amorphous Ge18Ga5Te77 was studied in r2SCAN+rVV10 (remark: a learned potential made the glass), where its density equals 5.50 g/cm³.
Within HSE06, oxygen on the nitrogen site in a-O-Si-N (36.4 at.% Si and 18.2 at.% N, balance O) (mean over sites) (remark: this method failed its lab check in oxides; a learned potential made the glass; HSE06 spreads holes too much in silica; only 2 of 6 sites gave a value) is found to have an effective correlation energy U (charge 0) of 0.66 eV.
Within HSE06, substitutional phosphorus on the lanthanum site in a-O-La (40 at.% La, balance O) (remark: this method failed its lab check; a learned potential made the glass; the carrier often lies away from the defect) is found to have a standard deviation over sites of the transition level above valence band (+2/+1) of 0.04 eV, a standard deviation over sites of the transition level above valence band (+1/0) of 0.29 eV and a standard deviation over sites of the transition level above valence band (0/-1) of 0.35 eV.
amorphous silicon-hydrogen (72 at.% Si and 28 at.% H, mass density 2.260 g cm⁻³) was studied in r2SCAN+rVV10 (remark: a learned potential made the glass), where its Cahill-Pohl minimum thermal conductivity at 300 K equals 1.2 W/(m K), its Cahill-Pohl minimum thermal conductivity at high temperature equals 1.4 W/(m K), its longitudinal speed of sound equals 7.33 km/s and its transverse speed of sound equals 4.09 km/s.
Within r2SCAN+rVV10, a-Si-C (38 at.% C, balance Si, mass density 2.555 g cm⁻³) (remark: a learned potential made the glass) is found to have a pressure of -7.9 GPa.
Within r2SCAN+rVV10, a-Se0.73Ge0.15P0.12 (remark: a learned potential made the glass; its conductivities tend to be high) is found to have a Cahill-Pohl minimum thermal conductivity at 300 K of 0.26 W/(m K), a Cahill-Pohl minimum thermal conductivity at high temperature of 0.26 W/(m K), a longitudinal speed of sound of 2.16 km/s and a transverse speed of sound of 1.15 km/s.
a-Sn0.58Ga0.35In0.07Ox was studied in r2SCAN+rVV10 (remark: a learned potential made the glass), where its harmonic heat capacity (100 K) equals 0.165 J/(g K), its harmonic heat capacity (150 K) equals 0.249 J/(g K), its harmonic heat capacity (200 K) equals 0.315 J/(g K), its harmonic heat capacity (250 K) equals 0.365 J/(g K), its harmonic heat capacity (300 K) equals 0.401 J/(g K) and its harmonic heat capacity (400 K) equals 0.449 J/(g K).
a-Se0.37Ge0.29S0.22Sb0.12 was studied in r2SCAN+rVV10 (remark: a learned potential made the glass; this method failed its lab check; its conductivities tend to be low), where its Allen-Feldman thermal conductivity (600 K) equals 0.173 W/(m K).